crystal & space group & functional & remark & ΔE$_{mix}$ vs. Pmm2 Tl$_{2}$LiAgBr$_{2}$Cl$_{2}$ and Pmm2 Tl$_{2}$LiAgI$_{2}$Cl$_{2}$ [meV atom⁻¹] \\
\hline
orthorhombic AgLiTl$_{2}$IBrCl$_{2}$ & Pmm2 & MACE-MPA-0 (machine-learned potential) & doubtful: the cell and its end members may not have kept one structure & -1.734 \\